First-principles data

* GeK2MgS4(100) surface in I-42m, film thickness 3.8 Å: SevenNet-l3i5 (machine-learned potential) γ_surf 0.19 J/m^2
* Bi4Sb2SeTe8 in P3m1, Se_Te× (site 6 of 8), 45-site supercell: CAM-B3LYP calculated width of the largest electronic gap close to EF 2.693 eV, calculated energy gap between occupied and unoccupied states 2.693 eV